AlGaSb₂O₈ [P2, #3], -0.5% (001) biaxial strain by DFT-r2SCAN (remark: without LO-TO splitting) → highest zone-center phonon 802 cm⁻¹
Cd₄S₃Se [I4/mmm, #139], +2% strain along the [100] axis, no transverse cell relaxation by MACE-MPA-0 (machine-learned potential) (remark: without LO-TO splitting) → highest zone-center phonon 229 cm⁻¹
CoCuAg₈ [Cmmm, #65] by PET-OMat-S (machine-learned potential) (remark: not the ground state; without LO-TO splitting) → highest zone-center phonon 189 cm⁻¹
SrCaO2 [P4/mmm], at 8 GPa by rigid-ion Morse (force field) (remark: without LO-TO splitting) → highest zone-center phonon 550 cm⁻¹
ScTi₅W₂Zn₄ [I4/mmm, #139] by DFT-PBEsol (remark: without LO-TO splitting) → highest zone-center phonon 277 cm⁻¹
Rh₂PdAuNi₄Ge₄ [I4mm, #107], (001) plane strained biaxially by +1.6%, remaining dimensions unchanged by DFT-r2SCAN (remark: without LO-TO splitting) → highest zone-center phonon 291 cm⁻¹
Ga3AlN4 [I-42m], -1.5% uniaxial strain along [001] by GFN1-xTB (tight binding) (remark: without LO-TO splitting) → highest zone-center phonon 516 cm⁻¹
HfZrCS [P-6m2, #187] by DFT-PBEsol (remark: without LO-TO splitting) → highest zone-center phonon 603 cm⁻¹